Task: estimate the HSE06 on r2SCAN geometries result for W_Ge-doped rutile-type GeO2 (P42/mnm) at 6.25% Ge-site occupancy (2.2×10^21 cm^-3) (q = 0 dopants in a periodic supercell, undoped-host r2SCAN lattice parameters, site symmetry D2h, scalar-relativistic) (remark: not checked against measurements; another form is close in energy, and other methods may prefer it).
Answer: CBM weight on W 0.9 % and energy of the minority-spin conduction band edge relative to the majority-spin edge 0.030 eV